Simulation summary

An In atom (bonded to 5 O; 3.73 Å from the defect) at interstitial H (charge +1; as a hydroxyl; nearest metals Zn at 2.4 Å, Zn at 2.5 Å, In at 2.6 Å, Zn at 2.6 Å and Zn at 3.0 Å) in amorphous In-Zn-O with In:Zn = 2:1 was studied in r2SCAN (remark: such values missed their lab check, which had only other elements; a learned potential made the glass), where its ¹¹⁵In nuclear quadrupole coupling constant (C_Q) equals 294 MHz and its quadrupolar asymmetry parameter η$_{Q}$ equals 0.79.
An In atom (bonded to 6 O at 2.14 to 2.23 Å) in amorphous In-Ga-O with In:Ga = 3:1 (defect-free quenched configuration #5) was studied in r2SCAN with semicore states (remark: such values missed their lab check, which had only other elements; a learned potential made the glass; the sign means little, as η is near 1), where its ¹¹⁵In nuclear quadrupole coupling constant (C_Q) equals -57 MHz.
Within r2SCAN, an In atom (bonded to 6 O; 3.92 Å from the defect) at an O vacancy holding two H (charge 0; as two H on metals; the missing O was bonded to 2 In and 2 Ga; nearest metals In at 1.9 Å, Ga at 2.1 Å, In at 2.1 Å, Ga at 2.9 Å and Ga at 3.4 Å) in amorphous In-Ga oxide (In:Ga = 2:1) (remark: such values missed their lab check, which had only other elements; a learned potential made the glass; includes a lasting rearrangement of the glass) is found to have a ¹¹⁵In nuclear quadrupole coupling constant (C_Q) of 206 MHz and a quadrupolar asymmetry parameter η$_{Q}$ of 0.30.
An In atom (bonded to 5 O; 3.63 Å from the defect) at an O vacancy with one H 4.1 Å away (charge -1; as H on metal; the missing O was bonded to 3 In and 1 Ga; the metals nearest to the vacant site are In at 1.6 Å, In at 1.7 Å, In at 2.5 Å, In at 3.3 Å and In at 3.4 Å) in amorphous oxide with a metal composition of In:Ga:Zn = 4:1:1 was studied in HSE06 on r2SCAN geometries (remark: such values missed their lab check, which had only other elements; a learned potential made the glass; it may ionize in a larger cell; metals trap two of the electrons, and in HSE06 such forms are almost never as stable as charge +1), where its ¹¹⁵In nuclear quadrupole coupling constant (C_Q) equals -191 MHz.
An In atom (neighbours O at 2.04, 2.08, 2.15, 2.32 and 2.37 Å; nearest metal Zn at 3.09 Å; 2.16 Å from the defect) at an O vacancy (charge +2; the missing O was bonded to 4 In; nearest metals In at 2.2 Å, In at 2.4 Å, In at 2.5 Å, In at 2.8 Å and Zn at 3.3 Å) in amorphous oxide with a metal composition of In:Ga:Zn = 3:1:1 was studied in r2SCAN (remark: such values missed their lab check, which had only other elements; a learned potential made the glass; includes a lasting rearrangement of the glass), where its ¹¹⁵In nuclear quadrupole coupling constant (C_Q) equals -311 MHz and its quadrupolar asymmetry parameter η$_{Q}$ equals 0.64.
An In atom (bonded to 5 O; 2.69 Å from the defect) at an O vacancy holding one H (charge -1; as H on metal; the missing O was bonded to 3 In and 1 Zn; nearest metals In at 1.6 Å, In at 2.0 Å, Zn at 2.1 Å, In at 2.7 Å and In at 3.4 Å) in amorphous oxide with a metal composition of In:Ga:Zn = 5:1:3 was studied in LAK on r2SCAN geometries (remark: such values missed their lab check, which had only other elements; a learned potential made the glass; it may ionize in a larger cell; metals trap two of the electrons, and in HSE06 such forms are almost never as stable as charge +1), where its ¹¹⁵In nuclear quadrupole coupling constant (C_Q) equals -179 MHz.
An In atom (bonded to 6 O; 3.54 Å from the defect) at an O vacancy holding one H (charge -1; as H on metal; the missing O was bonded to 1 In, 1 Ga and 1 Zn; nearest metals In at 1.9 Å, Ga at 2.0 Å, Zn at 2.4 Å, In at 2.5 Å and Ga at 3.0 Å) in amorphous oxide with a metal composition of In:Ga:Zn = 3:2:1 was studied in r2SCAN (remark: such values missed their lab check, which had only other elements; a learned potential made the glass; it may ionize in a larger cell; metals trap two of the electrons, and in HSE06 such forms are almost never as stable as charge +1; includes a lasting rearrangement of the glass), where its ¹¹⁵In nuclear quadrupole coupling constant (C_Q) equals -108 MHz and its quadrupolar asymmetry parameter η$_{Q}$ equals 0.53.
Within r2SCAN, an In atom (bonded to 6 O; 2.63 Å from the defect) at interstitial H (charge -1; as a hydroxyl; nearest metals In at 2.4 Å, In at 2.6 Å, In at 2.6 Å, In at 2.9 Å and In at 2.9 Å) in non-crystalline In$_{2}$O$_{3}$ (remark: such values missed their lab check, which had only other elements; a learned potential made the glass; it may ionize in a larger cell; metals trap two of the electrons, and in HSE06 such forms are almost never as stable as charge +1; includes a lasting rearrangement of the glass) is found to have a ¹¹⁵In nuclear quadrupole coupling constant (C_Q) of -320 MHz and a quadrupolar asymmetry parameter η$_{Q}$ of 0.53.
Within HSE06 on r2SCAN geometries, an In atom (with a share of the trapped electrons; neighbours O at 2.09, 2.11 and 2.15 Å; nearest metal In at 2.78 Å; 4.36 Å from the defect) at interstitial H (charge -1; as a hydroxyl; nearest metals Zn at 2.2 Å, In at 2.3 Å, In at 2.6 Å, In at 2.8 Å and In at 3.4 Å) in amorphous In-Zn oxide (In:Zn = 5:1) (remark: such values missed their lab check, which had only other elements; a learned potential made the glass; it may ionize in a larger cell; metals trap two of the electrons, and in HSE06 such forms are almost never as stable as charge +1; the sign means little, as η is near 1) is found to have a ¹¹⁵In nuclear quadrupole coupling constant (C_Q) of 218 MHz and a quadrupolar asymmetry parameter η$_{Q}$ of 0.89.
An In atom (bonded to 6 O; 3.90 Å from the defect) at an O vacancy holding one H (charge +1; as H on metal; the missing O was bonded to 1 In and 2 Zn; nearest metals Zn at 1.9 Å, Zn at 2.0 Å, In at 2.3 Å, Zn at 2.8 Å and Zn at 3.1 Å) in amorphous oxide with a metal composition of In:Ga:Zn = 5:1:6 was studied in LAK on r2SCAN geometries (remark: such values missed their lab check, which had only other elements; a learned potential made the glass; includes a lasting rearrangement of the glass), where its ¹¹⁵In nuclear quadrupole coupling constant (C_Q) equals 102 MHz.
An In atom (bonded to 5 O and 1 H; to 5 O without the defect; 1.95 Å from the defect) at interstitial H (charge -1; as H on metal; nearest metals Zn at 1.6 Å, In at 1.9 Å, Zn at 2.4 Å, Zn at 3.1 Å and Zn at 3.4 Å) in amorphous In-Zn oxide (In:Zn = 1:3) was studied in LAK on r2SCAN geometries (remark: such values missed their lab check, which had only other elements; a learned potential made the glass; usually not the lowest form at this charge), where its ¹¹⁵In nuclear quadrupole coupling constant (C_Q) equals -119 MHz.
Within LAK on r2SCAN geometries, an In atom (bonded to 6 O at 2.07 to 2.29 Å) in amorphous oxide with a metal composition of In:Ga:Zn = 10:1:1 (defect-free quenched configuration #6) (remark: such values missed their lab check, which had only other elements; a learned potential made the glass) is found to have a ¹¹⁵In nuclear quadrupole coupling constant (C_Q) of -158 MHz.